When Ag3AuAl4S2Te6 in P1 is calculated with DFT (r2SCAN) (remark: doubtful: it includes the strain energy of another functional's geometry), the ΔH_mix relative to Ag2Al2STe3 (P1) and Au2Al2STe3 (P1) is 5.808 meV atom⁻¹.